| crystal | space group | theory | average volume per atom [A^3/atom] |
|---|---|---|---|
| monoclinic cesium copper silver hydride Cs2CuAgH4 | C2, monoclinic | r2SCAN meta-GGA | 21.1 |